Simulation summary

Calculations on a cobalt dopant on a palladium site ($\mathrm{Co_{Pd}}$) in FeSi-type AlPd (1 out of 16) with r2SCAN yield an a-axis lattice constant of 4.847 Å, an average bond length at the dopant site (13 nearest neighbors) of 2.731 Å and a volumetric strain based on volume per atom of -1.079 %.
Calculations on a neutral palladium vacancy ($\mathrm{V_{Pd}}$) (7-fold site) in hexagonal Pd$_{3}$CaGe$_{2}$ [P6$_{3}$/mmc] (vs. pure elements, 36 atoms/cell) with PBEsol yield an E$_{f}$ of 1.34 eV.